Computed values

At the HSE06 hybrid DFT level, SnAu2MgCa (F222, No. 22) shows a density of states within about 0.4 eV of the Fermi level of 0.431 states/eV per atom.

At the r2SCAN meta-GGA level, Cd3Zn2Sn (P4/mmm) shows a density of 7.968 g/cm³, a mean distance to the nearest neighbour of 2.932 Å and a mean distance from the Cd site to its first shell of neighbours of 2.903 Å.

At the DD-RSH-CAM level, Pt2CdZnMg2O8 (Imm2, No. 44) (uniaxial strain ∥ [010]: +1%) shows a calculated smallest direct gap of 3.993 eV.

At the HSE06 hybrid DFT level, SnHfO4 (Cmmm, No. 65) shows a calculated smallest direct gap of 4.171 eV.

At the MACE-MPA-0 (machine-learned potential) level, GaGeAs (R-3m, No. 166) shows a lowest optical phonon at the zone centre (negative if imaginary) of 42.32 cm⁻¹.

At the mBEEF level, Be2KCsBr6 (Cm, No. 8) ((100) biaxial strain, ε = -0.75%) shows an energy relative to the unstrained cell of 0.570 meV/atom and a mean in-plane stress, positive in tension of -0.284 GPa.

At the HSE06 hybrid DFT level, Al5BiAs2Se3 (Pmm2) shows a volume of 26 Å³/atom.

At the DFT (PBEsol) level, Al2ScGaN4 (Cm, No. 8) shows a longitudinal speed of sound in a polycrystal of 9.372 km/s, a transverse speed of sound in a polycrystal of 5.553 km/s and an elastic Debye temperature of 869.6 K.